{"formula": "Ti8CN3", "sg": "C222", "case": "at 4 GPa", "xc": "GFN1-xTB (tight binding)", "volume [Å³ per atom]": 12.1}
{"formula": "Na2TaNbO6", "sg": "R3", "case": "+2% biaxial strain in the (0001) plane", "xc": "r2SCAN", "unit cell dimension a [Å]": 5.591, "c [Å]": 13.51, "ρ_calc [g/cm³]": 5.663, "mean distance to the closest neighbouring atom [Å]": 2.031, "strain component in the direction normal to (0001) [%]": -1.344}